Simulation summary

* NaRb2Ag3BiSb (R3m): PBEsol E_f -0.18 eV/atom
* La2CuP2O (C2/m): WC (remark: doubtful: it includes the strain energy of another functional's geometry) E_f -1.78 eV/atom